Computed values

According to r2SCAN with HSE06 band edges, interstitial H in Na3Sn2ClF6 in R-3c, rhombohedral (in the growth that favours it most) has a formation energy with Fermi level at valence band top (charge +1) of -0.46 eV, a formation energy with Fermi level at valence band top (charge 0) of 1.96 eV and a formation energy with Fermi level at valence band top (charge -1) of 4.52 eV. According to r2SCAN+rVV10 with HSE06 band edges, a Li dopant on a Mg site in Ba2MgBi2 in Cmc2_1, orthorhombic (in the growth that favours it most) has a formation energy with Fermi level at valence band top (charge 0) of 0.70 eV and a formation energy with Fermi level at valence band top (charge -1) of 0.72 eV.